Calculated properties

At the r2SCAN+rVV10 level, AlBa2CeS5 in Cmc21 shows an electron effective mass of 0.60 m_e.
According to r2SCAN+U, BiF6Mo in R-3 has an electron effective mass of 0.86 m_e.